First-principles data

(100) TiTa₂W₈ surface in C2/m, 15.6 Å thick film; HSE; work function 4.03 eV